At the PBEsol level, migration of the O_N–Va_N pair in rocksalt titanium nitride (Fm-3m, No. 225) (path: the lowest for long-range travel) (remark: a rival form or path lies close; it may have changed its form; not checked against measurements) shows a migration barrier at -2% biaxial strain in the (001) plane in the most favourable orientation of 3.469 eV.